{"formula": "BaYBS₄", "sg": "C2/m", "xc": "SevenNet-0 (machine-learned potential)", "lowest optical phonon at the zone centre (negative if imaginary) [cm⁻¹]": 42.65}
{"formula": "AlB₂N₃", "sg": "Cm", "case": "-3% uniaxial strain along [100], other dimensions held", "xc": "rev-vdW-DF2", "calculated smallest direct gap [eV]": 3.329}
{"formula": "ordered Cd₀.₅Hg₀.₅S", "sg": "R3m", "case": "at 1.5 GPa", "xc": "r²SCAN", "remark": "without LO-TO splitting", "highest zone-center phonon [cm-1]": 301}
{"formula": "LiTa₂NbO₈", "sg": "Cm", "xc": "r²SCAN", "formation energy [eV/atom]": -2.90}
{"formula": "ordered Sc₀.₂₅Ga₀.₂₅Al₀.₅N", "sg": "Cmmm", "case": "at 12 GPa", "xc": "r²SCAN", "longest distance from Ga to its first shell of neighbours [Å]": 2.048, "change in volume [%]": -4.309}
{"formula": "KMg₄Sb₃", "sg": "P4/mmm", "xc": "r2SCAN+SOC", "formation energy [eV/atom]": -0.60}
{"formula": "Mg₃Ti₃In₂", "sg": "Amm2", "xc": "HSE", "calculated band gap [eV]": 0.00}
{"formula": "VPt3", "sg": "Pm-3m", "case": "+1.5% uniaxial strain along [001]", "xc": "HISS", "calculated band gap [eV]": 0.00}
{"formula": "ordered Ba₀.₂₅Sr₀.₇₅O", "sg": "Pm3̄m", "case": "-1% biaxial strain in the (001) plane", "xc": "optB88-vdW", "calculated band gap [eV]": 2.43}
{"formula": "Co₂PtPd", "sg": "P4/mmm", "xc": "r²SCAN", "density [g/cm³]": 13.05, "mean distance to the nearest neighbour [Å]": 2.651, "lattice constant a [Å]": 3.797, "lattice constant c [Å]": 3.702, "mean distance from the Co site to its 12 nearest neighbours [Å]": 2.663}
{"formula": "Ti3S4Te2", "sg": "P-3m1", "xc": "N12", "remark": "doubtful: it includes the strain energy of another functional's geometry", "formation energy [eV/atom]": -1.02}
{"formula": "Sc₄InYN₆", "sg": "C2/m", "xc": "AM05", "remark": "doubtful: it includes the strain energy of another functional's geometry", "formation energy [eV/atom]": -1.73}